crystal; symmetry; case; theory; remark; result; measured
Ti2ZnN; P63/mmc; +2.4% uniaxial strain along [1-100]; r²SCAN; -; volume 13.2 Å³ per atom; -
K2NaSc3Se6; Cm; -; r2SCAN+D3(BJ); doubtful: it includes the strain energy of another functional's geometry; energy of mixing from KScSe2 and NaScSe2 in the R3m structure 12.07 meV/atom; -
Au; Fm-3m; -0.75% uniaxial strain along [111]; r²SCAN; -; "lattice constant a 4.124 Å; density 18.66 g/cm³; mean distance to the nearest neighbour 2.905 Å; shortest distance from Au to its first shell of neighbours 2.905 Å; longest distance from Au to its first shell of neighbours 2.927 Å"; "unstrained Au (Fm-3m): density 19.32 g/cm³ (cast); unstrained Au (fcc, Fm-3m): a = 4.08 Å"
GeS2; P3121; -1.5% biaxial strain in the (0001) plane; HSE06; -; lowest optical phonon at the zone centre (negative if imaginary) 60.77 cm⁻¹; -